DFT results

r2SCAN meta-GGA run on BaCaPd4Si4 (P4/mmm) finished: incompressibility = 67 GPa
r2SCAN meta-GGA run on ScHf3Pt4Ge4 (P-43m, no. 215) finished: incompressibility = 153 GPa
r2SCAN meta-GGA run on TiGe2O4 (P4_2/mbc, no. 135) finished: incompressibility = 83 GPa
r2SCAN+rVV10 run on K3Zn2TaTe6 (I4/mcm, no. 140) finished: incompressibility = 22 GPa
r2SCAN+rVV10 run on Al5Sb3Te3 (I2_12_12_1, no. 24) finished: incompressibility = 41 GPa
r2SCAN meta-GGA run on Tc9Al8Ge10 (Pmm2, no. 25) finished: incompressibility = 188 GPa
r2SCAN meta-GGA run on Hg3InAsSF4 (P3m1, no. 156) finished: incompressibility = 34 GPa
r2SCAN+rVV10 run on Ca2TeS (P6_3/mmc, no. 194) finished: incompressibility = 51 GPa